{"formula": "monoclinic hafnium dioxide", "sg": "P21/c, #14", "case": "sulfur-on-oxygen substitution, O site, CN = 3 (Hf), d_avg = 2.08 Å, M = 1 μB (q = +1), 0 μB (q = 0)", "xc": "HISS", "remark": "it has rearranged away from the named sites; one charge is never the lowest (negative U); such values missed their lab check", "emission width at 0 K (electron capture at charge +1) [eV]": 0.64}